Relaxed structures from a DFT study of these cases:
- interstitial Cr in CoSi2 (Fm-3m)
- Cr on Co's site in CoSi2 (Fm-3m)
- Cr on Si's site in CoSi2 (Fm-3m)
- interstitial Cr next to a vacancy of Co in CoSi2 (Fm-3m)

They can include metastable forms and reference structures, such as a clean host or a free molecule. Learned potentials proposed many of the starting structures, and made any amorphous part.

A periodic cell (Co63CrSi128, net moment 2 μB), relaxed in r2SCAN:
192
Lattice="0 10.632 10.632 10.632 0 10.632 10.632 10.632 0" pbc="T T T"
Si 1.333 1.311 1.311
Si 3.981 3.979 1.321
Si 6.649 6.635 1.325
Si 9.344 9.236 1.396
Co 0.018 2.636 2.636
Co 5.314 2.66 2.66
Co 2.657 5.312 2.658
Co 7.978 5.319 2.657
Co 5.3 7.955 2.677
Si 3.981 1.321 3.979
Si 1.326 3.984 3.984
Si 3.99 3.989 3.989
Si 6.65 3.986 3.986
Si 3.975 6.635 3.997
Si 6.647 6.636 3.996
Si 9.316 6.65 3.982
Si 6.649 9.307 3.997
Si 9.295 9.307 4.007
Si 11.972 9.303 4.003
Si 9.295 11.957 4.007
Si 11.972 11.961 4.003
Co 2.657 2.658 5.312
Co 7.978 2.657 5.319
Co 0.001 5.316 5.316
Co 5.318 5.316 5.316
Co 10.633 5.316 5.316
Co 2.657 7.974 5.32
Co 7.978 7.975 5.313
Co 5.318 10.632 5.319
Co 10.63 10.632 5.318
Co 7.978 13.289 5.313
Si 6.649 1.325 6.635
Si 3.975 3.997 6.635
Si 6.647 3.996 6.636
Si 9.316 3.982 6.65
Si 1.326 6.648 6.648
Si 3.99 6.643 6.643
Si 6.65 6.646 6.646
Si 9.304 6.646 6.646
Si 11.963 6.645 6.645
Si 6.647 9.301 6.65
Si 11.964 9.304 6.646
Si 14.613 9.303 6.637
Si 6.647 11.963 6.65
Si 11.964 11.96 6.646
Si 14.613 11.961 6.637
Si 9.304 14.618 6.646
Si 11.963 14.619 6.645
Si 3.981 9.311 6.653
Si 9.303 9.301 6.65
Si 9.303 11.963 6.65
Co 5.3 2.677 7.955
Co 2.657 5.32 7.974
Co 7.978 5.313 7.975
Co 0.018 7.996 7.996
Co 5.314 7.972 7.972
Co 10.636 7.973 7.973
Co 2.637 10.632 8.002
Co 7.975 10.632 7.974
Co 13.296 10.632 7.978
Co 18.616 10.632 8.021
Co 10.636 13.291 7.973
Co 7.978 15.951 7.975
Si 9.344 1.396 9.236
Si 17.207 9.23 9.23
Si 17.207 12.034 9.23
Si 6.649 3.997 9.307
Si 9.295 4.007 9.307
Si 11.972 4.003 9.303
Si 6.647 6.65 9.301
Si 11.964 6.646 9.304
Si 14.613 6.637 9.303
Si 3.981 6.653 9.311
Si 9.303 6.65 9.301
Si 1.333 9.321 9.321
Si 4.005 9.298 9.298
Si 6.647 9.301 9.301
Si 9.304 9.303 9.303
Si 11.961 9.304 9.304
Si 14.613 9.307 9.307
Si 4.005 11.966 9.298
Si 6.647 11.963 9.301
Si 9.304 11.961 9.303
Si 11.961 11.96 9.304
Si 14.613 11.957 9.307
Si 6.647 14.614 9.301
Si 9.303 14.614 9.301
Si 11.964 14.618 9.304
Si 14.613 14.627 9.303
Si 9.295 17.257 9.307
Si 11.972 17.261 9.303
Co 5.318 5.319 10.632
Co 10.63 5.318 10.632
Co 2.637 8.002 10.632
Co 7.975 7.974 10.632
Co 13.296 7.978 10.632
Co 18.616 8.021 10.632
Co 5.319 10.632 10.632
Co 10.632 10.632 10.632
Co 16.004 10.632 10.632
Cr 18.628 10.632 10.632
Co 18.616 13.243 10.632
Co 2.637 13.262 10.632
Co 7.975 13.29 10.632
Co 13.296 13.286 10.632
Co 5.318 15.945 10.632
Co 10.63 15.946 10.632
Si 11.965 19.953 11.943
Si 9.295 4.007 11.957
Si 11.972 4.003 11.961
Si 6.647 6.65 11.963
Si 11.964 6.646 11.96
Si 14.613 6.637 11.961
Si 9.303 6.65 11.963
Si 17.207 9.23 12.034
Si 4.005 9.298 11.966
Si 6.647 9.301 11.963
Si 9.304 9.303 11.961
Si 11.961 9.304 11.96
Si 14.613 9.307 11.957
Si 4.005 11.966 11.966
Si 6.647 11.963 11.963
Si 9.304 11.961 11.961
Si 11.961 11.96 11.96
Si 14.613 11.957 11.957
Si 17.207 12.034 12.034
Si 19.976 12.028 12.028
Si 6.647 14.614 11.963
Si 9.303 14.614 11.963
Si 11.964 14.618 11.96
Si 14.613 14.627 11.961
Si 17.281 14.629 11.957
Si 9.295 17.257 11.957
Si 11.972 17.261 11.961
Si 14.612 17.285 11.953
Co 18.616 10.632 13.243
Co 7.978 5.313 13.289
Co 10.636 7.973 13.291
Co 2.637 10.632 13.262
Co 7.975 10.632 13.29
Co 13.296 10.632 13.286
Co 10.636 13.291 13.291
Co 15.932 13.309 13.309
Co 13.289 15.952 13.29
Co 10.65 18.628 13.268
Co 15.946 18.604 13.292
Si 9.304 6.646 14.618
Si 11.963 6.645 14.619
Si 6.647 9.301 14.614
Si 9.303 9.301 14.614
Si 11.964 9.304 14.618
Si 14.613 9.303 14.627
Si 6.647 11.963 14.614
Si 9.303 11.963 14.614
Si 11.964 11.96 14.618
Si 14.613 11.961 14.627
Si 17.281 11.957 14.629
Si 9.304 14.618 14.618
Si 11.963 14.619 14.619
Si 14.607 14.629 14.629
Si 17.279 14.628 14.628
Si 19.948 14.614 14.614
Si 11.958 17.28 14.616
Si 14.622 17.275 14.621
Si 17.282 17.278 14.618
Si 14.612 19.943 14.611
Co 5.318 10.632 15.945
Co 10.63 10.632 15.946
Co 15.95 15.948 15.948
Co 13.289 18.606 15.944
Co 7.978 7.975 15.951
Co 13.289 13.29 15.952
Si 9.295 9.307 17.257
Si 11.972 9.303 17.261
Si 9.295 11.957 17.257
Si 11.972 11.961 17.261
Si 14.612 11.953 17.285
Si 11.958 14.616 17.28
Si 14.622 14.621 17.275
Si 17.282 14.618 17.278
Si 14.607 17.267 17.267
Si 17.279 17.268 17.268
Si 19.948 17.282 17.282
Si 17.281 19.939 17.266
Co 10.65 13.268 18.628
Co 15.946 13.292 18.604
Co 13.289 15.944 18.606
Co 15.932 18.587 18.587
Si 14.612 14.611 19.943
Si 17.281 17.266 19.939
Si 19.976 19.868 19.868
Si 11.965 11.943 19.953
